monoclinic MnMg2Cl6 (space group C2/m), isolated sheet, 1 monolayer / HSE06 hybrid DFT (remark: doubtful: it includes the strain energy of another functional's geometry) / enthalpy of formation -1.9 eV/atom